Computed values

Compound & System & Functional & Remark & Energy referenced to the average over O sites, charge +1 [eV] \\
\hline
H_i in amorphous InGaZnO$_{4}$ & O-Ga2Zn2 sites, averaged & DFT (r2SCAN) & a learned potential made the glass; not checked against measurements & 0.03 \\